Simulation summary

At the DFT-r2SCAN level, TaAl (Cmmm) shows a density of states within about 0.2 eV of the Fermi level of 0.342 states/eV per atom, a mean Fermi velocity of 6.075 10⁵ m/s, a shear modulus (Hill average) of 70.37 GPa, a Young's modulus (Hill average) of 185.2 GPa, a Poisson's ratio (Hill average) of 0.316 and a longitudinal speed of sound in a polycrystal of 5.007 km/s.
According to DFT (LDA), Sr3Ru2O5Br2 (I4/mmm) (remark: doubtful: it includes the strain energy of another functional's geometry) has a formation energy of -2.12 eV/atom.
According to PBE+U, SrMn₃O₆ (C2/m) has a magnetic moment of 1.10 μB/atom.
According to r2SCAN+rVV10, NiN₆H₁₂O₄ (C2/m) (under uniaxial strain of +1.2% in the [010] direction) has a longest distance from H to its first shell of neighbours of 1.022 Å and a mean transverse strain of -0.393 %.
According to DFT (LDA), In4Ga4P5As3 (P1) has a hole mass (harmonic mean over directions) of 0.107 m_e.
At the DFT-r2SCAN level, Pb₂GeSn (P3m1) (under 2 GPa) shows a volume of 33.4 Å³/atom.
According to DFT-PBEsol, Hf₂CN (R3̄m) (under uniaxial strain of +1% in the [100] direction) has a density of states within about 0.2 eV of the Fermi level of 0.229 states/eV per atom and a mean Fermi velocity of 8.787 10⁵ m/s.
According to MACE-MPA-0 (machine-learned potential), FeNbO₄ (Cmcm) (remark: without LO-TO splitting) has a highest zone-center phonon of 845 cm-1. Experimentally, FeNbO4 (monoclinic, P2/c) has a highest zone-centre phonon of 818 cm⁻¹ (Ag, highest Raman-active mode, Raman spectroscopy).
According to MACE-MPA-0 (machine-learned potential), rhombohedral Ba₂BiSbO₆ ((101̄0) plane strained biaxially by -0.8%) (remark: without LO-TO splitting) has a highest zone-center phonon of 672 cm-1.
According to DFT-r2SCAN, NiMo (Pm3̄m) has a volume of 13.1 Å³/atom.
According to PBE0@PBE, ZnSnO3 (R3c) (-1.2% biaxial strain in the (0001) plane) has a theoretical smallest direct gap of 3.577 eV. As measured, unstrained ZnSnO3 (R3c) has a band gap of 3.4 eV.
At the MACE-MPA-0 (machine-learned potential) level, Ta3Nb3Zn4 (Amm2) shows a lowest optical phonon at the zone centre (negative if imaginary) of 47.25 cm⁻¹.
According to DFT-r2SCAN, Pb₄S₂SeTe (P3m1) has an electron effective mass of 0.24 m_e.
According to DFT-PBEsol, SrCaPbFeO₆ (F4̄3m) (remark: doubtful) has a density of states within about 0.2 eV of the Fermi level of 0.215 states/eV per atom and a spin polarisation near the Fermi level of -59.30 %.
At the rev-vdW-DF2 level, TaNbW₂Te₈ (P6̄m2) shows a formation energy of -0.18 eV/atom.
According to r2SCAN+rVV10+SOC, Ge₂SbInS₅ (P3m1) (remark: doubtful: it includes the strain energy of another functional's geometry) has a formation energy of -0.40 eV/atom.